First-principles data

BEEF-vdW on rescaled rev-vdW-DF2 geometries run on W in place of one Si atom in the top plane of the Si-terminated C49-TiSi2(021) surface, axes a < c < b (remark: the same calculation in rev-vdW-DF2 missed its lab check on pure metals; the real surface would probably be partly covered by its own adatoms; metastable, as the impurity lies lower away from the site) finished: W_Si defect formation energy with chemical potentials from solid W and solid Si = 2.60 eV, impurity segregation energy, E(this site) − E(same site type 5.4 Å deep) = 0.69 eV